Calculated properties

Within r2SCAN, diffusion of the pair of substitutional P and a vacancy on Al sites along the Σ5 (310)[001] symmetric tilt grain boundary in CsCl-type IrAl (remark: not checked against measurements) is found to have a migration energy barrier in the [001] direction of 1.54 eV.

Within DD-r2SCAN, Vac_N–Ga_Al in AlN (spin state with total moment 0 μB for defect charge -1 and 1 μB for defect charge -2, metastable form of the defect at charge -1) (remark: a lower electronic state was found; such values missed their lab check) is found to have a vertical photoionization energy for electron emission from charge state -2 of 1.86 eV, a classical (Franck-Condon) emission energy for radiative hole capture at charge -2 of 4.79 eV and a vertical photoionization energy for hole emission from charge state -1 of 6.64 eV.

Zn_Sn–Al_Sn in rutile SnO2 (charge -2, spin 1/2, about Cs symmetry, nucleus: Sn with 6 O at 2.06 to 2.10 Å, 3.56 Å from the atom with the most spin) was studied in r2SCAN on HSE06 geometries, where its Voronoi atomic spin population ρ equals -0.001 electrons.

Within HSE06 ΔSCF on r2SCAN geometries, Ta_Hf–Mg_Hf in baddeleyite-type HfO2 (charge -1, atom: Ta with 7 O at 1.90 to 2.24 Å, part of the defect) (remark: such values missed their lab check, which had only other elements; the frozen core may make Ta's shifts 10 to 20% too large) is found to have a ΔEB(Ta 4f) relative to Ta_Hf (q = +1) of -0.60 eV.

a single Mo adatom on single-layer WSe2 with its in-plane lattice constant expanded by 1.5% in both directions was studied in r2SCAN+rVV10, where its adatom–Se bond length (shortest) at the lowest-barrier diffusion transition state equals 2.85 angstrom, its vertical distance above the clean surface's outermost atom at the saddle of the minimum-barrier hop equals 2.31 angstrom, its atoms-in-molecules (AIM) charge at the saddle point of the minimum-barrier hop equals 0.30 e and its adatom spin moment magnitude (Hirshfeld) at the lowest-barrier hopping saddle point equals 5.20 Bohr magnetons.

The point defect Cl_i in GaN (charge state +1, free-carrier scattering neglected, defect concentration 1 × 10²⁰ cm⁻³, directionally averaged) was studied in PBEsol (partly with r2SCAN force constants) + T-matrix and Boltzmann transport (remark: the same calculation in r2SCAN missed its lab check on dopants that give free carriers; the defect's scattering is probably a little low), where its kL (T = 200 K) equals 93.3 W/m-K, its kL (T = 400 K) equals 59.7 W/m-K and its kL (T = 600 K) equals 45.8 W/m-K.

Within r2SCAN+rVV10 with HSE06 band edges, Re on Sb's site in rhombohedral Sb2Te3 in R-3m (in the growth that favours it most, with chemical potentials relative to the elements of -0.07 eV for Re and 0 eV for Sb) (remark: an unsure finite-size correction; a lower state may be missing; not checked against measurements) is found to have an energy of formation for net charge +2 with the electron chemical potential at the VBM of 1.72 eV, an energy of formation for net charge +1 with the electron chemical potential at the VBM of 1.56 eV and a defect formation energy E^f for a mid-gap Fermi level of 1.77 eV.

The point defect Ru_Si in 4H-SiC (4H polytype, charge -1, spin 1/2, on the hexagonal site of Si, about Cs symmetry, nucleus: Si with 4 C at 1.87 to 1.90 Å, 3.09 Å from the atom with the most spin, mean of 2 alike) was studied in HSE06 (remark: the isotropic part lacks core polarization), where its smallest-magnitude principal value of the ²⁹Si hyperfine tensor equals -10.0 MHz, its ²⁹Si principal hyperfine coupling constant (intermediate in magnitude) equals -10.6 MHz and its largest-magnitude principal component of A(²⁹Si) equals -12.4 MHz.